In₂Al₅P₄Sb₃ (Cm) | PBEsol | modulus of rigidity (Hill average): 33.47 GPa | Young's modulus (Voigt–Reuss–Hill average): 85.67 GPa | Poisson's ratio from the Hill-averaged bulk and shear moduli: 0.280 | empirically estimated Vickers hardness: 5.054 GPa
Sc3Rh2PdGa3 (P31m), neutral Rh-on-Ga antisite, 27-atom cell | r2SCAN | average displacement of first-nearest-neighbor atoms away from the defect site: 0.003 Å | maximum host-atom displacement: 0.479 Å
Zn₂Cr₃O₈ (C2/m) | r2SCAN | lattice parameter along the a axis: 10.13 Å | cell length b: 5.823 Å | cell length c: 4.965 Å
Pt₃Ag₅ (P4/mmm) | PET-OMAD-S (machine-learned potential) | modulus of rigidity (Hill average): 44.81 GPa | Young's modulus (Voigt–Reuss–Hill average): 122.3 GPa | elastic tensor component C11: 241.4 GPa | elastic tensor component C12: 91.29 GPa | elastic tensor component C13: 130.9 GPa | elastic tensor component C33: 177.3 GPa
Co3Cu (P3m1) | r2SCAN (remark: doubtful: it includes the strain energy of another functional's geometry) | E_f: 0.0 eV atom⁻¹
AuAg₃ (I4/mmm), neutral silver vacancy (V_Ag) (site 2 of 2), 32-atom cell | r2SCAN (remark: doubtful) | density of electronic states g(E) within roughly 0.4 eV on either side of the Fermi level: 0.253 states/eV per atom
NiTeS₂ (R-3m) | HSE06 (remark: doubtful: it includes the strain energy of another functional's geometry) | E_f: -0.1 eV atom⁻¹
Al₂GeTe (110) (I-42d), 14.8 Å film | r2SCAN | calculated band-gap energy: 0.7 eV
InGaAl₃P₅ (P1) | HISS | calculated largest spacing between adjacent energy levels near the Fermi level: 2.349 eV | calculated HOMO-LUMO gap: 2.349 eV
MgRuNiGa (110) (F-43m), 10.5 Å film | r2SCAN | surface energy: 1.7 J m-2
ZnCd₄S₃Se₂ (Immm) | r2SCAN (remark: doubtful: the cell and its end members may not have kept one structure) | alloy formation enthalpy from the Immm parent compounds Cd₅S₃Se₂ and Zn₅S₃Se₂: 19.23 meV atom⁻¹
Na₂Nb₂Se₃S (11-20) (P3m1), 8.7 Å film | HISS | calculated direct gap Eg,dir: 1.402 eV
La₂Ag₃Zn₄In (P-4m2), neutral lanthanum on the zinc site (La_Zn) (site 1 of 3), 30-atom cell | PBEsol | density of electronic states g(E) within roughly 0.4 eV on either side of the Fermi level: 0.673 states/eV per atom
Hf₄CoBi₂ (C2/c) | HSE06 | density of electronic states g(E) within roughly 0.4 eV on either side of the Fermi level: 0.511 states/eV per atom
Mg₆Ga₅Al (Immm) | HSE12s | density of electronic states g(E) within roughly 0.4 eV on either side of the Fermi level: 0.304 states/eV per atom
Pt2Cu5Zn (Pbam), Ga substituting for Cu (site 3 of 3), 1 in 20 | HLE17 | density of electronic states g(E) within roughly 0.4 eV on either side of the Fermi level: 0.218 states/eV per atom